harmonic transition-state theory on optB88-vdW//rev-vdW-DF2 run on reaction Mo(PhMe)2* → Mo(cyclo[C(CH2)CHCHCHCHCH])(PhMe)* + H* on Mo(110) (remark: the same calculation in rev-vdW-DF2 missed its lab check on barriers; an adsorbate's ring lies on the surface, and has nearly left its metal) finished: log10 of the backward rate constant in s⁻¹ (300 °C, per site at unit coverages) = -18.6
harmonic transition-state theory on RPBE//rev-vdW-DF2 run on the reaction AlH(CH3)2* → Al(CH3)2* + H* on Al/Ni-terminated NiAl(110) precovered with 2.4 dmap per nm², 1.64 nm² cell, dmap: 1-dimethylamino-2-propoxide (remark: the layer rearranges into a higher form than its reference, and a lower one may exist; the layer rearranges into a lower form than its reference; the layer has a lower arrangement that the search missed; only an estimate, as no saddle converged) finished: log10 of the backward rate constant in s⁻¹ (300 °C, per site at unit coverages) = 5.0
harmonic transition-state theory on RPBE//rev-vdW-DF2 run on Ta(CH3O)5(NH2)* → Ta(CH3O)4(NH2)* + CH3O* on TaN(10-11) (ε phase, N-term.) (remark: a bond is so stretched that an adsorbate may be little more than its pieces; an earlier saddle may be higher; no saddle was found on the path) finished: log10 of the backward rate constant in s⁻¹ (300 °C, per site at unit coverages) = -6.6
harmonic transition-state theory on RPBE//rev-vdW-DF2 run on the reaction NH3* + F* → NH2* + HF* on Rh(100) finished: log10 of the backward rate constant in s⁻¹ (300 °C, per site at unit coverages) = 7.4
harmonic transition-state theory on RPBE//rev-vdW-DF2 run on the reaction Ru(Cp)* → Ru(cyclo[CCHCHCHCH])* + H* on Ru(0001) (remark: an adsorbate's ring lies on the surface, and has nearly left its metal) finished: log10 of the backward rate constant in s⁻¹ (300 °C, per site at unit coverages) = 6.9
harmonic transition-state theory on RPBE//rev-vdW-DF2 run on SiF3CH3(a) → SiF2CH3(a) + F(a) on CoSi2(110)-Co/Si finished: log10 of the backward rate constant in s⁻¹ (300 °C, per site at unit coverages) = 1.4, log10 of the reaction probability per collision from the gas (300 °C) = -17.0
harmonic transition-state theory on RPBE//rev-vdW-DF2 run on splitting of surface-bound SiH3CH3 into surface-bound SiH2CH3 and H on the Co/Si-terminated (100) face of CoSi already carrying 3.4 CH2CHCH2 adsorbates per square nanometer, 1.17 nm² cell (remark: the layer rearranges into a higher form than its reference, and a lower one may exist; the barrier may be too high, as the path starts above the reactants' lowest state) finished: log10 of the backward rate constant in s⁻¹ (300 °C, per site at unit coverages) = 12.0
harmonic transition-state theory on r²SCAN+rVV10//rev-vdW-DF2 run on the reaction CCCCC* → CCCC* + C* on Al/Co-terminated CoAl(110) (remark: the same calculation in rev-vdW-DF2 missed its lab check on barriers; the slab's lower magnetic state isn't used) finished: log10 of the backward rate constant in s⁻¹ (300 °C, per site at unit coverages) = -3.9